First-principles data

C4O2S4 (P2_1/c, #14), under 1 GPa pressure
functional: r²SCAN+D3(BJ)
theoretical direct band gap: 2.679 eV

TaW2Ti4Nb2 (C2/m)
functional: MACE-MPA-0 (machine-learned potential)
ΔEf: 0.0 eV/atom

FeCo2Rh (I-4m2, #119)
functional: v2-sregTM
DOS near EF (about ±0.2 eV): 0.966 states/eV per atom
average band velocity magnitude at EF: 2.934 10⁵ m/s
spin polarization near EF: -42.19 %
highest spin moment of any atom: 2.722 Bohr magnetons

SrW2Se6 (C2/m, #12)
functional: r²SCAN-L
50th-percentile optical transition energy: 2.158 eV

VHg (P2_1/m, #11)
functional: MACE-MPA-0 (machine-learned potential)
remark: without LO-TO splitting
top zone-centre optical mode: 206 cm⁻¹

Pt5TiGe3 (Amm2)
functional: r2SCAN meta-GGA
mean atomic volume: 16 Å^3/atom

Mg3HgS3Se (Amm2)
functional: r2SCAN meta-GGA
bulk modulus K: 57 GPa

C3H5AuClN (P2_1/m, #11)
functional: MACE-MPA-0+D3(BJ) (machine-learned potential)
remark: doubtful: it relaxed to a cell whose proportions differ from the given one's by over 8%
bulk modulus K: 15 GPa